{"compound": "W_Ga-doped α-Ga2O3 (R-3c) at 6.25% Ga-site occupancy (2.6×10^21 cm^-3)", "system": "periodic array of neutral dopants, at the undoped r2SCAN lattice, no spin-orbit coupling", "method": "HSE06 on r2SCAN geometries", "remark": "not checked against measurements", "W d-band center (minority spin, in the conduction band) relative to the valence band maximum [eV]": 7.48, "E − EV at the bottom of the minority-spin W d conduction-band level [eV]": 7.30, "top of the spin-minority W d states lying in the conduction band relative to the valence band maximum [eV]": 7.73, "electron filling of the minority-spin tungsten d level within the conduction band [%]": 0.0, "W weight of the minority-spin W d level in the CB [%]": 67}